Calculations on Ta₂Nb₄FeIr [No. 6] with DFT (LDA) yield a density of states N(E) averaged over approximately E_F ± 0.2 eV of 0.668 states/eV per atom. With SCAN, we obtain for Ba₆AlBiSb [No. 174] a density of states N(E) averaged over approximately E_F ± 0.2 eV of 0.911 states/eV per atom. With DFT-r2SCAN, we obtain for Ru₂CoNiSi₄ [No. 65] (+1.5% biaxial strain in the (010) plane, other dimensions held) (remark: doubtful: the average over energy may be far from the value at the Fermi level itself, and can even change the other way) a density of states N(E) averaged over approximately E_F ± 0.2 eV of 0.621 states/eV per atom. With LAK, we obtain for W₅Ag₃ [No. 12] a density of states N(E) averaged over approximately E_F ± 0.2 eV of 0.636 states/eV per atom. Calculations on ZrRu3N4 [Cmmm] (at 6 GPa) with DFT-r2SCAN yield a density of states N(E) averaged over approximately E_F ± 0.2 eV of 0.846 states/eV per atom. With DFT-PBEsol, we obtain for Ca₂Fe₂Sn₂C [No. 12] (on the lattice of Ca2Fe2Ge2C) a density of states N(E) averaged over approximately E_F ± 0.2 eV of 0.456 states/eV per atom. Calculations on 1T-HfTe₂ (+2.4% shear strain between [11-20] and [0001]) with HSE06+D3(BJ) yield a density of states N(E) averaged over approximately E_F ± 0.2 eV of 0.085 states/eV per atom. Calculations on Fe₅Co [No. 10] with rMS-RPBEl yield a density of states N(E) averaged over approximately E_F ± 0.2 eV of 0.655 states/eV per atom, a spin polarisation near the Fermi level of 25.84 % and a maximum local spin moment of 2.476 μ_B.